{"compound": "a-In–Ga–Zn–O with cation ratio In:Ga:Zn = 1:1:4", "system": "Zn atom (bonded to 4 O; 3.19 Å from the defect) at an O vacancy with one H 2.9 Å away (charge -1; as H on metal; the missing O was bonded to 4 Zn; the metals nearest to the vacant site are Zn at 1.1 Å, Zn at 1.6 Å, Zn at 2.2 Å, Zn at 3.2 Å and Zn at 3.3 Å)", "method": "DFT (r2SCAN)", "remark": "not checked against measurements; a learned potential made the glass; metals trap two of the electrons, and in HSE06 such forms are almost never as stable as charge +1; includes a lasting rearrangement of the glass; without the cell's charged background, about 0.2 eV higher per unit of positive charge; with the core hole its sign may differ", "initial-state Zn 1s binding-energy shift (relative to its element's mean in the defect-free film) [eV]": -0.07, "initial-state Zn 1s binding-energy shift (relative to the same atom without the defect) [eV]": 0.16}
{"compound": "amorphous InZnO_x (In/Zn = 1/3)", "system": "O atom (bonded to 1 In and 3 Zn; 2.90 Å from the defect) at an O vacancy holding one H (charge +1; as H on metal; the missing O was bonded to 1 In and 3 Zn; nearest metals Zn at 2.0 Å, Zn at 2.1 Å, In at 2.4 Å, Zn at 2.8 Å and Zn at 3.4 Å)", "method": "LAK on r2SCAN geometries", "remark": "such values missed their lab check; a learned potential made the glass", "quadrupole coupling C_Q of ¹⁷O [MHz]": 0.86}
{"compound": "SiH2Br2* → SiH2Br* + Br* on the Mo/Si-terminated (110) surface of tetragonal MoSi2", "method": "harmonic transition-state theory on RPBE//rev-vdW-DF2", "remark": "it probably has a faster way to split; the saddle is mainly another motion than the bond's breaking", "log10 of the forward rate constant in s⁻¹ (200 °C)": 10.5, "log10 of the forward rate constant in s⁻¹ (300 °C)": 10.8, "log10 of the forward rate constant in s⁻¹ (400 °C)": 11.0, "log10 of the backward rate constant in s⁻¹ (300 °C, per site at unit coverages)": 8.0, "log10 of the reaction probability per collision from the gas (300 °C)": 0.0}
{"compound": "gas-phase ligand exchange NiCl2 + Si(CH3)3(N(CH3)2) → Ni(N(CH3)2)Cl + SiCl(CH3)3", "method": "CCSD(T)//ωB97X-D3(BJ)", "remark": "not checked against measurements; a large T1 diagnostic", "reaction enthalpy at 298 K [kJ/mol]": 1.4}